First-principles data

Formula & Case & Functional & Closest O-Si approach in the cell [Å] & Closest Si-Si approach in the cell [Å] \\
\hline
N2 O1 Si2 & O PKA, sinoite structure, c < b < a, PKA bonded to 2 Si, 200-atom supercell, 0 K, recoil along [-0.15 1 0.99], 64° from the direction to a bonded neighbor, impact parameter 0.7 Å with the O atom 3.3 Å ahead, single trajectory, PKA energy 15.7 eV & r²SCAN molecular dynamics & 1.49 & 2.34 \\